Cu [Fm-3m], suspended (111)-oriented film, 3.1 nm in thickness,, 15 atomic layers, with 9 O atoms/nm² adsorbed in an ordered layer on the top face
functional: PBEsol on rescaled r2SCAN geometries
remark: not checked against measurements
adsorption energy per O atom relative to ½ O2 (negative = bound, no ZPE): -1.14 eV

Au [Fm-3m], suspended (111)-oriented film, 0.71 nm in thickness,, 3 atomic layers, with 6.8 O atoms/nm² adsorbed in an ordered layer on the top face
functional: RPBE on rescaled r2SCAN geometries
remark: not checked against measurements; partly reconstructed from the ideal cut
adsorption energy per O atom relative to ½ O2 (negative = bound, no ZPE): 0.40 eV